DFT results

MN12-SX predicts that vanadium niobium oxide (VNbO5) [P4/nmm, #129] (-0.75% uniaxial deformation along [100]) has a calculated lowest direct bandgap of 3.123 eV.
r2SCAN gives barium palladium oxide (BaPd2O4) [P21/m, #11] (remark: doubtful: two programs disagree under PBEsol) an enthalpy of formation of -1.23 eV/atom.
WC gives In4AlP4Sb [Imm2] an enthalpy of formation of -0.21 eV/atom.
r2SCAN+D3(BJ) predicts that anorpiment (diarsenic trisulfide) (0.5 GPa) has a harmonic mean of the directional hole effective masses of 1.265 m0 and a median optical transition energy E_med of 5.317 eV.
HSE06 predicts that barium palladium sulfide (BaPdS2) [Cmcm, #63] (-3% (001) biaxial strain, out-of-plane dimension fixed) has an electron band mass of 0.49 m0.
PBEsol gives LaAu6Si2 [P4/mmm] (+0.8% biaxial strain in the (001) plane) an average volume per atom of 18.2 Å³ per atom.
HSE06 gives Ba2TaGeO6 [P4/mmm, #123] a compression modulus of 120 GPa.
r2SCAN predicts that Y2NBi [P4/nmm] (+4.5% shear strain between [100] and [001]) has an electronic DOS in a window of about ±0.2 eV centered on the Fermi energy of 0.063 states/eV per atom, a total energy per atom referenced to zero strain of 3.424 meV/atom and a shear stress of 1.044 GPa.
LDA predicts that an atomically thin sheet of tungsten molybdenum rhenium sulfide (WMo2ReS8) (uniaxial strain of +1% parallel to the shortest primitive vector) has a vacuum work function of 4.38 eV.
mBEEF predicts that the Fe-Pt-Pd-Ni compound Fe2PtPdNi4 [P4/mmm, #123] has an electronic DOS in a window of about ±0.2 eV centered on the Fermi energy of 0.572 states/eV per atom, a spin polarisation in the vicinity of the Fermi level of -55.33 % and a maximum site-projected spin moment of 3.316 Bohr magnetons.
r2SCAN gives the Ir-Co-Ni compound IrCo4Ni2 [R3m, #160] (under biaxial strain of -2% in the (0001) plane) an average volume per atom of 11.1 Å³ per atom.
PBEsol predicts that francium zinc cadmium arsenide (Fr2ZnCdAs2) [P-6m2, #187] (under biaxial strain of +1% in the (0001) plane) has an average volume per atom of 33.5 Å³ per atom.
optB86b-vdW predicts that the Mn-Ga-Sn compound MnGaSn [I4/mmm, #139] (spin-restricted) has an electronic DOS in a window of about ±0.4 eV centered on the Fermi energy of 1.110 states/eV per atom.
BEEF-vdW gives BaSb7O9 [P4/mmm, #123] (remark: doubtful: it includes the strain energy of another functional's geometry) an enthalpy of formation of -1.07 eV/atom.
r2SCAN+rVV10 gives FeV2TeS5 [Cm, #8] an enthalpy of formation of -0.71 eV/atom.
LAK predicts that the Nb-Au-Cd compound Nb2Au4Cd3 [P-3m1, #164] (remark: doubtful: it includes the strain energy of another functional's geometry) has an enthalpy of formation of 0.08 eV/atom.
r2SCAN+rVV10 predicts that Sc2SnGeO5 [P3m1, #156] has an enthalpy of formation of -2.35 eV/atom.
PET-OMat-S (machine-learned potential) gives Mg4Sb2N [I4/mmm, #139] a lowest zone-center optical phonon frequency (negative if imaginary) of 88.25 cm⁻¹.
PBEsol predicts that scheelite-type YVO4 [I41/a] (+2.4% biaxial strain in the (100) plane) has a calculated lowest direct bandgap of 2.664 eV. Experiment gives unstrained YVO4 (I41/amd) a band gap of 3.8 eV.
PBEsol predicts that the Y-Ti-Li compound Y2TiLi6 [P6/mmm, #191] (remark: without LO-TO splitting) has a top zone-centre optical mode of 385 cm⁻¹.
PBEsol predicts that SrPbIn2Al2Te8 [P422] (remark: without LO-TO splitting) has a top zone-centre optical mode of 314 cm⁻¹.
r2SCAN+D3(BJ) gives HfSnPtTe6 [P3m1] a density of 7.899 g/cc, an average nearest-neighbor distance ⟨dNN⟩ of 2.840 angstrom, a unit cell dimension a of 4.051 angstrom, a c-axis lattice parameter of 18.61 angstrom and an average of the 3 shortest interatomic distances from the Te site of 2.842 angstrom.
PBEsol predicts that MgYCu2 [Fm-3m] has an elastic tensor component C44 of 25.31 GPa, a ν (Hill average) of 0.355, a longitudinal acoustic velocity (polycrystalline average) of 4.433 km/s, a transverse acoustic velocity vT in polycrystalline form of 2.101 km/s and a θD from the mean sound velocity of 270.4 K.
LDA predicts that ordered Sc0.5Ga0.5N [P3m1, #156] (6 GPa) has a calculated lowest direct bandgap of 2.357 eV.
PET-OMat-S (machine-learned potential) predicts that cobalt platinum arsenide (CoPtAs) [F-43m, #216] has an enthalpy of formation of -0.09 eV/atom.
HSE06 gives the Sc-Ag compound ScAg5 [C2/m, #12] an average volume per atom of 18.3 Å³ per atom.
LDA predicts that an atomically thin sheet of cadmium dibromide (CdBr2) has an ionization potential (IP) of 7.43 eV.
PBEsol predicts that the Co-Al-Cu compound Co2Al2Cu [R3m, #160] has a total magnetic moment per atom of 0.31 Bohr magnetons per atom.
PBEsol gives CoNi5Al [I4mm] an enthalpy of formation of -0.14 eV/atom.
HSE06 gives SnMoS2Se2 [Pm, #6] (2 GPa) a calculated band gap of 0.00 eV.
PET-OMat-S+D3(BJ) (machine-learned potential) gives C6HF2N3O6 [C2] (at 1.5 GPa) an average volume per atom of 11.2 Å³ per atom.
PBEsol gives ordered Hg0.75Zn0.25Se [Amm2, #38] a lowest zone-center optical phonon frequency (negative if imaginary) of 13.78 cm⁻¹.